DFT results

## monoclinic C11Si (#8)
DFT (r2SCAN) results
directionally averaged hole effective mass (harmonic mean): 0.469 m_e